First-principles data

[DFT-PBEsol] hafnium nitride HfN [F-43m, cubic], +2% (110) biaxial strain, out-of-plane dimension fixed: density of states within about 0.2 eV of the Fermi level = 0.333 states/eV per atom, mean Fermi velocity = 7.302 10⁵ m/s, energy relative to the unstrained cell = 15.68 meV/atom, mean in-plane stress, positive in tension = 8.791 GPa
[DFT-PBE] Hf-Au compound Hf2Au [I4/mmm, tetragonal], +3% (001) biaxial strain: density of states within about 0.2 eV of the Fermi level = 0.485 states/eV per atom, mean Fermi velocity = 3.899 10⁵ m/s, energy relative to the unstrained cell = 16.22 meV/atom, mean in-plane stress, positive in tension = 4.049 GPa
[DFT-PBEsol] hafnium aluminum carbide Hf3AlC [Pm-3m, cubic], with the lattice vectors of Ti3AlC: density of states within about 0.2 eV of the Fermi level = 0.331 states/eV per atom
[DFT (LDA)] hexagonal Ni2In [P63/mmc], at 4 GPa (remark: doubtful): density of states within about 0.2 eV of the Fermi level = 0.630 states/eV per atom
[DFT (LDA)] fluorite-type CoSi2: density of states within about 0.2 eV of the Fermi level = 0.330 states/eV per atom, mean Fermi velocity = 7.759 10⁵ m/s
[rSCAN] As [Pm-3m, cubic] (remark: doubtful): density of states within about 0.2 eV of the Fermi level = 0.400 states/eV per atom
[r2SCAN+rVV10] rock-salt GeC [Fm-3m, cubic]: density of states within about 0.2 eV of the Fermi level = 0.393 states/eV per atom, mean Fermi velocity = 7.135 10⁵ m/s, energy relative to the R3m structure = 893.4 meV/atom
[DFT-PBEsol] SnGe2Si5 [P3m1], -1.6% biaxial strain in the (0001) plane: density of states within about 0.2 eV of the Fermi level = 0.141 states/eV per atom
[DFT-PBEsol] InGa2As2Sb [P3m1, trigonal] (remark: doubtful): density of states within about 0.2 eV of the Fermi level = 0.026 states/eV per atom
[optB86b-vdW] Tl2CO [P3m1]: density of states within about 0.2 eV of the Fermi level = 0.225 states/eV per atom, mean Fermi velocity = 4.252 10⁵ m/s
[optB88-vdW] Ti-Ta-W compound TiTa2W3 [P2/m, monoclinic]: density of states within about 0.2 eV of the Fermi level = 1.002 states/eV per atom
[DFT-PBEsol] Ir-Rh-Co compound IrRhCo2 [R-3m, rhombohedral], shear strain of +0.75% between the [0001] and [1-100] directions: density of states within about 0.2 eV of the Fermi level = 1.391 states/eV per atom, mean Fermi velocity = 3.567 10⁵ m/s, spin polarisation near the Fermi level = -17.43 %, largest spin moment on one atom = 1.742 μB, energy relative to the unstrained cell = 0.248 meV/atom, shear stress = 0.880 GPa
[vdW-DF2] WNb2C3 [P-3m1], -1% biaxial strain in the (0001) plane: density of states within about 0.2 eV of the Fermi level = 0.427 states/eV per atom
[DFT-PBEsol] millerite (NiS) [R3m, rhombohedral], +1% (0001) biaxial strain: density of states within about 0.2 eV of the Fermi level = 0.478 states/eV per atom, energy relative to the unstrained cell = 1.926 meV/atom, mean in-plane stress, positive in tension = 2.468 GPa
[DFT-PBEsol] Tl2Ga2SbBi3 [Pm, monoclinic], -2.4% (001) biaxial strain: density of states within about 0.2 eV of the Fermi level = 0.482 states/eV per atom, energy relative to the unstrained cell = 4.271 meV/atom, mean in-plane stress, positive in tension = -0.559 GPa
[WC] ZrTiN2 [R-3m], at 10 GPa: density of states within about 0.2 eV of the Fermi level = 0.381 states/eV per atom
[r2SCAN+SOC] Hf-Zr compound HfZr [P-6m2, hexagonal], under 6 GPa: density of states within about 0.2 eV of the Fermi level = 0.735 states/eV per atom, mean Fermi velocity = 3.553 10⁵ m/s
[r2SCAN+D3(BJ)] Si2CGe [R3m, rhombohedral]: density of states within about 0.2 eV of the Fermi level = 0.188 states/eV per atom
[DFT-PBE] strontium ruthenium niobium oxide Sr2RuNbO6 [I4/m, tetragonal], -1% uniaxial deformation along [110]: density of states within about 0.2 eV of the Fermi level = 0.315 states/eV per atom, spin polarisation near the Fermi level = -82.80 %, largest spin moment on one atom = 0.796 μB
[DFT-PBEsol] La5N4As [C2/m, monoclinic]: density of states within about 0.2 eV of the Fermi level = 0.133 states/eV per atom
[DFT (LDA)] Ni2InSb [Pmma]: density of states within about 0.2 eV of the Fermi level = 0.423 states/eV per atom
[DFT-PBEsol] Al-Co compound AlCo [P4/nmm, tetragonal]: density of states within about 0.2 eV of the Fermi level = 0.850 states/eV per atom, mean Fermi velocity = 2.668 10⁵ m/s, spin polarisation near the Fermi level = -37.48 %, largest spin moment on one atom = 1.050 μB
[DFT-PBE] Ta2W3C2N3 [P3m1, trigonal]: density of states within about 0.2 eV of the Fermi level = 0.177 states/eV per atom
[DFT (LDA)] CuGe2ZrO5 [P3m1, trigonal]: density of states within about 0.2 eV of the Fermi level = 0.240 states/eV per atom